Simulation summary

hybrid DFT (HSE06) gives K₃CS₃Cl in #167 a theoretical bandgap energy of 2.79 eV.
DFT (r2SCAN) gives the (110) facet of Fe-Ni compound Fe₃Ni₄ in #139 a surface energy per unit area of 2.15 J m⁻².
r2SCAN+DMFT at 600 K with a fixed double counting, paramagnetic gives the Fe-Pd-Au compound Fe₃Pd₄Au in #123 (double counting: fixed, bands: r2scan, kelvin: 600) a paramagnetic DMFT band gap of 0.0 eV, a largest long-lived local moment of the paramagnet along a single axis from dynamical mean-field theory of 2.87 μB and a largest unscreened (instantaneous) local moment along one axis within DMFT of 3.01 μB.
DFT (r2SCAN) gives LiInGe₂ (lithium indium germanide) in #194 a heat of formation of -0.08 eV atom⁻¹.